First-principles data

Compound & Case & Functional & Remark & Electron barrier (interface that the polarization points away from) [eV] & Electron barrier (interface that the polarization points toward) [eV] & Hole barrier (interface that the polarization points away from) [eV] & Hole barrier (interface that the polarization points toward) [eV] \\
\hline
short-circuited RuAl(110)/Hf$_{0.5}$Zr$_{0.5}$O$_{2}$(001)/RuAl(110) capacitor with a ferroelectric Pca2_1 film & 8 cation planes thick, ordered alloy, CsCl-type RuAl strained to fit the film, abrupt single-domain model, polarization counted from cubic fluorite, with 1/2 O added and 1/2 H added for each outermost cation at its top interface, polarized away from the top interface & TASK on r2SCAN+rVV10 geometries & the same calculation in HSE06 missed its lab check & 1.98 & 2.06 & 3.36 & 3.29 \\
a shorted capacitor of polar (Pca21) ZrO2 (111) between Ru(0001) electrodes & 6 cation planes thick, hcp Ru strained to fit the film, abrupt single-domain model, polarization counted from cubic fluorite, with 1/2 O removed and 1/2 N added for each outermost cation at its top interface, polarized away from the top interface & LDA on r2SCAN+rVV10 geometries & the same calculation in HSE06 missed its lab check & 1.27 & 1.54 & 2.50 & 2.24 \\
short-circuited Mo(110)/ZrO$_{2}$(001)/Mo(110) capacitor with a polar Pca2_1 film & 8 cation planes thick, bcc Mo strained to fit the film, abrupt single-domain model, polarization counted from cubic fluorite, with 1/2 N added for each outermost cation at its top interface, polarized away from the top interface & HSE06 band edges on the r2SCAN+rVV10 line-up & this method missed its lab check & 1.92 & 1.86 & 3.63 & 3.70 \\
shorted Al$_{0.86}$Sc$_{0.14}$N thin-film capacitor (wurtzite structure, (0001) orientation) with MoN(0001) electrodes terminated by nitrogen & thickness 8 cation layers, zigzag-chain ordering of the minority cation, MoN in the NiAs structure strained to the film's in-plane lattice, single domain, abrupt interfaces & RPBE on r2SCAN+rVV10 geometries & the same calculation in HSE06 missed its lab check; an electrode reconstructed; sensitive to spin & 2.45 & 3.13 & 1.10 & 0.42 \\
short-circuited IrO$_{2}$(100)/Hf$_{0.5}$Zr$_{0.5}$O$_{2}$(001)/IrO$_{2}$(100) capacitor with a polar Pca2_1 film and O-terminated electrodes & 8 cation planes thick, ordered alloy, rutile IrO2 strained to fit the film, abrupt single-domain model, polarization counted from cubic fluorite, with 1/2 O added and 1/2 H added for each outermost cation at its top interface, polarized toward the top interface & PBEsol with a finer k-mesh on r2SCAN+rVV10 geometries & the same calculation in HSE06 missed its lab check; sensitive to spin & 3.10 & 3.23 & 0.96 & 0.83 \\
Mo(110)/w-Al$_{0.67}$Sc$_{0.33}$N(0001)/Mo(110) capacitor in short circuit & 8 cation planes thick, ordered alloy with zigzag chains of the rarer cation, bcc Mo strained to fit the film, abrupt single-domain model, with 1/3 N removed for each outermost cation at its top interface, polarized toward the top interface & PBEsol on r2SCAN+rVV10 geometries & the same calculation in HSE06 missed its lab check & 0.84 & 0.79 & 1.98 & 2.03 \\
a shorted capacitor of polar (Pca21) Hf0.5Zr0.5O2 (001) between Ti-ended TiN(111) electrodes & 8 cation planes thick, ordered alloy, rock-salt TiN strained to fit the film, abrupt single-domain model, polarization counted from cubic fluorite, with Nb in place of all the outermost cations and 1/2 O added for each outermost cation at its top interface, polarized toward the top interface & LDA on r2SCAN+rVV10 geometries & the same calculation in HSE06 missed its lab check & 0.78 & 1.10 & 3.22 & 2.89 \\
shorted capacitor of polar (Pca21) Hf0.5Zr0.5O2 (001) on Ti-ended TiN(111) and under Al(111) & 8 cation planes thick, ordered alloy, rock-salt TiN and fcc Al strained to fit the film, abrupt single-domain model, polarization counted from cubic fluorite, polarized away from the top interface & spin-polarized r2SCAN+rVV10 on geometries relaxed without spin & the same calculation in HSE06 missed its lab check; the top electrode is strained by up to 6.9%; an electrode reconstructed; the film became distorted at an interface & 1.28 & 0.38 & 3.27 & 4.17 \\